Calculated properties

We ran r2SCAN+U+rVV10 on C3H7CoNO7 (P212121, orthorhombic) and found that its B0 is 21 GPa.
We ran r2SCAN+rVV10 on Gd5Sb3 (P63/mcm, hexagonal) and found that its Vzz(Sb) is 6.51 ×10²¹ V/m², its quadrupole asymmetry parameter for antimony is 0.33, its magnitude of e²qQ/h at the Sb site is 85.5 MHz and its position of the highest-frequency peak in the antimony NQR spectrum is 25.1 MHz.
When Rh4Pt4In (I4/mmm, tetragonal) is calculated with r²SCAN, the G-modulus is 97.8 GPa, the E is 258 GPa, the Poisson ratio (ν) is 0.32, the ρ_calc is 16.1 g/cc, the B is 239 GPa and the universal anisotropy is 0.34.
We ran r²SCAN on Ca2Cu7Al3 (P2/m) and found that its n(Cu 3d) per atom summed over filled states is 9.8, its normalized first moment of the occupied Cu 3d projected density of states about EF is -3.25 eV, its n(Al 3p) per atom summed over filled states is 2.9 and its normalized first moment of the occupied Al 3p projected density of states about EF is -3.04 eV.
When InPuOS2 (P4/nmm, tetragonal) is calculated with HSE06, the theoretical energy band gap is 0.00 eV.
We ran r2SCAN+rVV10 on AgSn2Bi (R-3m, rhombohedral) and found that its n(Ag 4d) per atom summed over filled states is 9.8, its normalized first moment of the occupied Ag 4d projected density of states about EF is -5.07 eV, its n(Sn 5s) per atom summed over filled states is 1.7, its normalized first moment of the occupied Sn 5s projected density of states about EF is -6.87 eV, its n(Sn 5p) per atom summed over filled states is 2.5 and its normalized first moment of the occupied Sn 5p projected density of states about EF is -3.23 eV.
We ran r²SCAN on Mg3In2Sn4 (C2/m) and found that its density of states at the Fermi energy including spin-orbit interaction is 0.42 per eV per atom.
When Tl3Cu2F7 (I4/mmm, tetragonal) is calculated with r2SCAN+U, the formation energy from the elements is -1.92 eV atom⁻¹.
When Ti (Fmmm, orthorhombic) is calculated with r²SCAN, the wavelength of the reflectance dip is 540 nm and the reflectivity at the bottom of the spectral dip is 43 %.
We ran r2SCAN+rVV10 shifted to the HSE06 gap on Li2NpBr6 (P-31c, trigonal) and found that its direct optical absorption onset E_onset at 1 μm⁻¹ is 3.25 eV, its theoretical absorption onset energy minus bandgap is 0.10 eV, its direct optical absorption onset E_onset at 10 μm⁻¹ is 3.98 eV, its direct absorption coefficient at 589 nm is 0.00 per μm and its theoretical maximum power conversion efficiency of a 0.5 μm thick solar cell from direct absorption is 1.4 %.
We ran r²SCAN on Ru4GaAl3 (Pmmm, orthorhombic) and found that its n(Ru 4d) per atom summed over filled states is 7.6, its normalized first moment of the occupied Ru 4d projected density of states about EF is -2.12 eV, its n(Ga 4s) per atom summed over filled states is 0.9, its normalized first moment of the occupied Ga 4s projected density of states about EF is -7.49 eV, its n(Ga 4p) per atom summed over filled states is 2.1 and its normalized first moment of the occupied Ga 4p projected density of states about EF is -3.85 eV.
When Ba2InIrO6 (Fm-3m, cubic) is calculated with r²SCAN, the n(Ir 5d) per atom summed over filled states is 6.3, the normalized first moment of the occupied Ir 5d projected density of states about EF is -4.62 eV, the n(O 2p) per atom summed over filled states is 5.0 and the normalized first moment of the occupied O 2p projected density of states about EF is -3.57 eV.